Computed values

With DD-PBE0, we obtain for Cl on O's site in amorphous InGaZnO4 (at an O site originally bonded to Zn at 1.91 Å, In at 2.16 Å, In at 2.16 Å, In at 2.29 Å, Fermi level at the conduction band minimum, against ½Cl2 and ½O2) (remark: a learned potential made the glass; not checked against measurements; one site in one model) a formation energy (charge +1) of 2.78 eV.

Calculations on In_Hf defect near the interface between amorphous HfO2 and the amorphous InGa3Zn2O8 beneath it (located 1.5 Å from interface 1 within amorphous HfO2, 5 O nearest neighbours, E_F at VBM(a-InGa3Zn2O8), μ referenced to tetragonal In, hcp Hf) with HISS (remark: one site in one model; a hybrid's energy for a metal is a doubtful reference; not checked against measurements) yield a formation energy (charge 0) of 8.51 eV and a formation energy (charge -1) of 9.61 eV.

Calculations on N(ads) on Rh(111) predosed with Cl to 6.0 atoms per nm² (lateral cell area: 1.01 nm²) with r2SCAN+rVV10//rev-vdW-DF2 (remark: the same calculation in rev-vdW-DF2 missed its lab check on clean surfaces; the slab's lower magnetic state isn't used) yield a formation energy (against NH3(g) and H2(g)) of 1.01 eV and a change in adsorption energy from the clean surface (positive if weaker) of 0.67 eV.

Calculations on SiH2N(CH3)2 on the Co/Si-terminated (110) surface of CoSi2 with optB88-vdW//rev-vdW-DF2 (remark: the same calculation in rev-vdW-DF2 missed its lab check) yield a formation energy (against CH4(g), NH3(g), SiH4(g) and H2(g)) of 0.16 eV.

With rev-vdW-DF2, we obtain for atomic oxygen adsorbed on ruthenium (10-15) with oxygen preadsorbed at 8.9 atoms/nm² (lateral cell area: 1.69 nm²) (remark: this method missed its lab check on clean surfaces; the layer rearranges into a lower form than its reference; the search may have missed a lower arrangement of the layer) a formation energy (against H2O(g) and H2(g)) of 0.31 eV.

Calculations on CHCC adsorbed on Al-terminated NiAl(100) with RPBE//rev-vdW-DF2 (remark: the same calculation in rev-vdW-DF2 missed its lab check) yield a formation energy (against CH4(g) and H2(g)) of 4.37 eV.

With DD-PBE0, we obtain for a substitutional chlorine impurity (Cl_O) in an amorphous oxide of Ga and Zn in the atomic ratio 2:1 (O site originally coordinated by two Ga (1.82, 1.84 Å) and one Zn (1.95 Å), Fermi level at the CBM, referenced to ½Cl2 and ½O2) (remark: a learned potential made the glass; not checked against measurements; one site in one model) a formation energy (charge +1) of 3.13 eV.

With r2SCAN+rVV10//rev-vdW-DF2, we obtain for AlH(hfac) adsorbed on Al/Cu-terminated η2-CuAl(001) (axes b < c < a) (hfac: hexafluoroacetylacetonate) (remark: the same calculation in rev-vdW-DF2 missed its lab check; some starts fell apart, so it may be short-lived) a formation energy (against Al(s), H2O(g), CH4(g), HF(g) and H2(g)) of 6.20 eV.

Calculations on atomic H adsorbed on Ni/Si-terminated NiSi(111) precovered with 2.6 PF3 per nm² (1.16 nm² cell) with r2SCAN+rVV10//rev-vdW-DF2 (remark: the same calculation in rev-vdW-DF2 missed its lab check on clean surfaces) yield a formation energy (against H2(g)) of -0.91 eV and a change in adsorption energy from the clean surface (positive if weaker) of -0.17 eV.

Calculations on CH3CCHC(CH2)O adsorbate on Al/Cu-terminated θ-phase CuAl2(101) with optB88-vdW//rev-vdW-DF2 (remark: the same calculation in rev-vdW-DF2 missed its lab check) yield a formation energy (against CH4(g), H2O(g) and H2(g)) of 4.31 eV.

With rev-vdW-DF2, we obtain for additional H atom adsorbed on the Al-terminated (100) surface of RuAl carrying 11.2 preadsorbed H per nm² (lateral cell area: 1.61 nm²) (remark: this method missed its lab check on clean surfaces) a formation energy (against H2(g)) of -0.23 eV.

Calculations on an O vacancy near the amorphous SiO2/β-Ga2O3(-201) interface (3.1 Å into the amorphous SiO2 from interface 2, at a site bonded to 2 Si, Fermi level at the VBM of β-Ga2O3, against O2 molecules) with HISS (remark: one site in one model; not checked against measurements) yield a formation energy (charge 0) of 5.66 eV.